DFT results

Ti<sub>4</sub>CoNi (P4/mmm, tetragonal)
functional: r²SCAN
density of electronic states at ε<sub>F</sub>: 0.73 per eV per atom